First-principles data

Task: estimate the MACE-MPA-0 (machine-learned potential) result for FeNi₅ [Cmmm, orthorhombic] (on the lattice of PdNi5) (remark: without LO-TO splitting).
Answer: highest Γ-point phonon frequency 228 cm-1

Task: estimate the GW (G0W0 from r2SCAN) result for MoSSe [Cm].
Answer: theoretical smallest direct gap 2.052 eV

Task: estimate the PBEsol result for H₆IrNaSr [F-43m, cubic].
Answer: formation enthalpy -0.6 eV per atom

Q: What does r²SCAN give for AuCuHg₂ [P4/mmm, tetragonal]?
A: The theoretical band gap is 0.0 eV.

Q: What does AM05 give for GePb₂Si₇ [R3m, rhombohedral] (on the lattice of Sn2GeSi7)?
A: The theoretical band gap is 0.0 eV.

Task: estimate the r²SCAN result for NaInTiF6 [P312].
Answer: formation enthalpy -3.2 eV per atom

Q: What does optPBE-vdW give for BiO₄Rb₂Sb [C2, monoclinic] (+3% uniaxial strain along [100])?
A: The strain-induced change in total energy is 1.851 meV/atom and the longitudinal stress in uniaxial tension (+) or compression (−) is 0.980 GPa.

Task: estimate the PET-OMAD-S (machine-learned potential) result for AsCaLi [I4/mmm, tetragonal].
Answer: arithmetic mean of the Voigt and Reuss shear moduli 27.99 GPa, VRH Young's modulus 68.84 GPa, elastic stiffness c11 91.89 GPa, elastic stiffness c12 26.30 GPa, elastic stiffness c13 14.12 GPa and elastic stiffness c33 89.77 GPa